formula & space group & case & theory & remark & net magnetic moment [μB per atom] \\
\hline
MnCdTe$_{2}$ & #160 & - & PBEsol & not the ground state & 1.25 \\
Fe$_{7}$Co$_{5}$Ni$_{2}$ & #10 & +2% axial strain in the [001] direction & PBEsol & - & 2.06 \\
IrCoPt$_{2}$O$_{6}$ & #65 & - & r²SCAN & - & 0.34 \\
BaTi2Mn2O9 & Pmmn & - & r²SCAN & - & 0.43 \\
Tl$_{2}$CrMnCl$_{6}$ & #123 & -2% axial strain in the [100] direction & PBE & - & 0.90 \\
Co2PtAl & Pmmm & - & LDA & - & 0.55 \\
HfMo$_{2}$TiO$_{8}$ & #10 & +1.5% axial strain in the [001] direction & r²SCAN & - & 0.33 \\
Y4MnCuTi2O12 & P-1 & -3% biaxial strain in the (001) plane & PBE & - & 0.20 \\
IrRh$_{2}$Co$_{3}$ & #8 & +4.5% shear, axes [010] and [001] & LDA & - & 0.84 \\
Nb4CrCN4 & R3m & - & r²SCAN+rVV10 & - & 0.25 \\
TiVO$_{3}$ & #161 & - & LDA & - & 0.00 \\
CrNbO4 & Cmmm & - & r²SCAN & - & 0.50 \\